First-principles data

Ag3CuF8 (R-3m); r²SCAN+rVV10; maximum site-projected spin moment: 1.087 μB
perovskite GdVO3, (100) facet, t_film = 11.2 Å; HSE06 (remark: not the ground state); maximum site-projected spin moment: 6.945 μB
RuCoCu (P-3m1), (10-10) surface, 4.5 Å film; HSE12; maximum site-projected spin moment: 2.330 μB
manganese disulfide, 2D sheet; r²SCAN; maximum site-projected spin moment: 3.123 μB